Simulation summary

HfSi₂O₆ (space group C222), on the lattice of GeSi2O6 by HSE06@PBE → calculated minimum direct energy gap 6.587 eV
sulfur (space group P3₂21), at 4.5 GPa by SCAN → hole effective mass m_h* harmonically averaged over directions 0.441 m₀
cesium telluride (space group Fm3̄m) by GW (G0W0@PBE) → calculated energy gap 3.28 eV [observed: Cs2Te (Pnma): band gap = 3.3 eV]
NaP₂BiSe₆ (space group P2₁), -0.5% biaxial strain in the (001) plane by HSE06@PBE → calculated minimum direct energy gap 2.558 eV